First-principles data

transition-state theory on rev-vdW-DF2//r²SCAN+rVV10 predicts that the reaction Si3H8 → SiH2(SiH3)* + SiH3* on a-HfO$_{2}$ slab with 6.7 surface OH per nm² (1.19 nm² cell, gas at 10 Pa) (remark: this method missed its lab check on sticking probabilities; a higher saddle may lie on the way; a lower path may exist; one patch of a glass that a learned potential made; other bonds change too; the product can fall back, so it assumes a further step that takes 1 s; with estimated vibrations) has a log10 of the site-normalized net reaction rate in s⁻¹ at 150 °C, with competing channels neglected of -10.9, a log10 of the site-normalized net reaction rate in s⁻¹ at 250 °C, with competing channels neglected of -11.7, a log10 of the site-normalized net reaction rate in s⁻¹ at 350 °C, with competing channels neglected of -12.2 and a log10 of the site-normalized net reaction rate in s⁻¹ at 450 °C, with competing channels neglected of -12.6.
transition-state theory on optB88-vdW//r²SCAN+rVV10 predicts that the reaction [C5HF6O2]* + Ru(tmm)(CO)3 → [C5HF6O2]Ru(tmm)(CO)2* + CO (Ru(tmm)(CO)3 = tricarbonyl(trimethylenemethane)ruthenium) at a full inhibitor layer of hexafluoroacetylacetone (enol) (bound by Hhfac → C5HO2F6* + ½ H2; 2.7 per nm²) on bare Cu(111) surface (1.48 nm² cell, gas at 10 Pa) (remark: not checked against measurements; an unconfirmed saddle; with estimated vibrations) has a log10 of the surface reaction rate constant relative to the adsorbed state, k in s⁻¹, T = 250 °C of -8.9 and a log10 of the reaction probability at 250 °C of -22.5.
transition-state theory on r²SCAN+rVV10 predicts that the reaction Ru(acac)2* + H2 → RuH(acac)* + Hacac on amorphous Si3N4 with 4.3 NH2 and 4.3 NH per nm², carrying the product of N-H* + Ru(acac)3 → N-Ru(acac)2* + Hacac (2.33 nm² cell, gas at 10 Pa) (remark: not checked against measurements; a higher saddle may lie on the way; an approximate top, which may be no true saddle; its edge-sharing tetrahedra may be unusually reactive; one patch of a glass that a learned potential made; the slab has a lower form) has a log10 of the site-normalized net reaction rate in s⁻¹ at 150 °C, with competing channels neglected of -15.0, a log10 of the site-normalized net reaction rate in s⁻¹ at 250 °C, with competing channels neglected of -10.6, a log10 of the site-normalized net reaction rate in s⁻¹ at 350 °C, with competing channels neglected of -7.7 and a log10 of the site-normalized net reaction rate in s⁻¹ at 450 °C, with competing channels neglected of -5.9.
r²SCAN+rVV10 gives the reaction GaMe3 → GaMe2* + Me* (GaMe3 = trimethylgallium) at a full inhibitor layer of aniline (bound by aniline → C6H6N* + ½ H2; 4.5 per nm²), less one molecule per cell, on clean (100)-oriented TiN surface (1.78 nm² cell) (remark: not checked against measurements; from a constrained structure, not a true saddle) an E$_{TS}$ relative to the separated reactants of -0.44 eV, an energy barrier with respect to the adsorbed state of 0.38 eV and a ΔE‡ shift of the TS level by the inhibitor (inhibited − uninhibited, best site on each) of -0.24 eV.
transition-state theory on HSE06-D3(BJ)//r²SCAN+rVV10 gives the reaction [C4H12NSi]* + RuCpEt(CO)2 → [C4H12NSi]Ru(C5H5)Et(CO)* + CO (RuCpEt(CO)2 = dicarbonyl(cyclopentadienyl)(ethyl)ruthenium) at a full inhibitor layer of bis(dimethylamino)dimethylsilane (bound by SiMe2(NMe2)2 + H* → SiC4H12N* + C2H7N; 2.1 per nm²) on a-SiO$_{2}$ slab with 4.1 surface OH per nm² (1.45 nm² cell, gas at 10 Pa) (remark: not checked against measurements; from a constrained structure, not a true saddle; one patch of a glass that a learned potential made; the slab has a lower form; with estimated vibrations) a log10 of the site-normalized net reaction rate in s⁻¹ at 150 °C, with competing channels neglected of -24.5, a log10 of the site-normalized net reaction rate in s⁻¹ at 250 °C, with competing channels neglected of -20.0 and a log10 of the site-normalized net reaction rate in s⁻¹ at 350 °C, with competing channels neglected of -17.0.
transition-state theory on optB88-vdW//r²SCAN+rVV10 gives the reaction [C6H17N2Si]* + Ru(acac)3 → acac* + [C6H17N2Si]Ru(acac)2* (Ru(acac)3 = tris(acetylacetonato)ruthenium) at a full inhibitor layer of bis(dimethylamino)dimethylsilane (bound by SiMe2(NMe2)2 → SiC6H17N2* + ½ H2; 1.9 per nm²) on bare Ru(0001) surface (1.57 nm² cell, gas at 10 Pa) (remark: not checked against measurements; from a constrained structure, not a true saddle; with estimated vibrations) a log10 of the surface reaction rate constant relative to the adsorbed state, k in s⁻¹, T = 250 °C of -23.6.
r²SCAN+rVV10 gives the reaction HfCpCl3 → C5H4Cl3Hf* + H* (by C-H scission; HfCpCl3 = trichloro(cyclopentadienyl)hafnium) at a full inhibitor layer of butanethiol (bound by BuSH → C4H9S* + ½ H2; 6.1 per nm²) on bare W(110) surface (1.48 nm² cell) (remark: not checked against measurements; from a constrained structure, not a true saddle; the inhibitors move aside, over an unknown barrier) an E$_{TS}$ relative to the separated reactants of 4.61 eV, an energy barrier with respect to the adsorbed state of 4.93 eV and a ΔE‡ shift of the TS level by the inhibitor (inhibited − uninhibited, best site on each) of 7.51 eV.
RPBE//r²SCAN+rVV10 gives a full inhibitor layer of iodoethane (bound by EtI → C2H5* + I*) on bare Mo(110) surface (1.54 nm² cell, 2.6 molecules per nm²) (remark: r2SCAN+rVV10 missed its lab check on layers' densities and losses) a mean reaction energy per molecule of -1.95 eV.